Simulation summary

compound  method  Al-F distance in the transition state (breaking bond) [Å]  magnitude of the transition state's imaginary frequency (rigid slab) [cm-1]  net Bader charge on the adsorbate in the transition state [e]  zero-point correction to the forward barrier [eV]
F-transfer step from adsorbed AlF3 to the Rh(111) surface, AlF3* → AlF2* + F*  rev-vdW-DF2  2.74  98  -0.02  -0.04
AlF* dissociation to Al* and F* on the Ru(0001) surface  rev-vdW-DF2  2.87  72  0.44  -0.03
Al(N(CH3)2)2F* → Al(N(CH3)2)2* + F* on the Al-terminated Al3Ti(110) surface  rev-vdW-DF2  3.15  114  -1.65  -0.03
Al(CH3CH(CH2)CH3)3F* → Al(CH3CH(CH2)CH3)3* + F* on the Al-terminated Al3Ta(110) surface  rev-vdW-DF2  3.18  125  -1.10  -0.02